Computed values

DD-r2SCANH with spin-orbit coupling gives Na3BiO(OH)4·2H2O in P-1 a bandgap difference (lowest direct − fundamental, DD-r2SCANH) of 0.08 eV.
DFT-r2SCAN predicts that Fe10ScSi2 in Immm has a volumetric mass density of 6.74 g/cm³, an energy above the lowest-energy combination of other phases of 32 meV per atom, a crystal binding energy relative to isolated atoms of 4.81 eV atom⁻¹ and a total DOS at the Fermi energy of 0.54 per eV per atom.
DD-r2SCANH with spin-orbit coupling predicts that aluminium telluride (Al2Te3) in Cc has a calculated Eg of 2.29 eV. In experiments on Al2Te3 (phase not stated), the band gap is 2.4 eV.
r2SCAN0 predicts that Al10ZnO16 in R3m has a volumetric mass density of 4.00 g/cm³ and an energy above the lowest-energy combination of other phases of 33 meV per atom.